Calculated properties

B2 NiSi, (221) slab, spin-unpolarized by DFT (r2SCAN) (remark: perhaps lowered by a distortion) → γ_surf 0.4 J/m^2
Sn15HfH64 (space group P1, no. 1), (11-1) slab by r2SCAN+rVV10 → γ_surf 0.1 J/m^2
Al2FeVHf2 (space group Amm2, no. 38), (011) slab by DFT (r2SCAN) → γ_surf 2.2 J/m^2
Cu2Ni5V (space group I4/mmm, no. 139), (112) slab, spin-unpolarized by RPBE → γ_surf 1.9 J/m^2
Rh3ZrB (space group Pm-3m, no. 221), (221) slab by r2SCAN+rVV10 → γ_surf 2.7 J/m^2
bcc Cr, (310) slab by DFT (r2SCAN) → γ_surf 2.7 J/m^2 [measured: Cr (Im-3m): mean surface energy = 2.3 J/m² (solid at melting point)]
TiHf2O6 (space group Pbcn, no. 60), (310) slab by DFT (r2SCAN) → γ_surf 1.5 J/m^2
U2C2Se (space group P-3m1), (01-11) surface by r2SCAN+rVV10 → γ_surf 1.3 J/m^2
Sr3CuZr4As8O32 (space group P1, no. 1), (111) slab by DFT-PBEsol (remark: perhaps lowered by a distortion) → γ_surf 0.5 J/m^2
Cu5O2(AsO4)2 (space group P-1), (001) surface by r2SCAN+U → γ_surf 0.5 J/m^2
Ga4GeSb2S (space group I-42m, no. 121), (101) slab by r2SCAN+rVV10 → γ_surf 0.7 J/m^2
Ga2SbTe3 (space group Immm, no. 71), (105) slab by RPBE (remark: perhaps lowered by a distortion) → γ_surf 0.1 J/m^2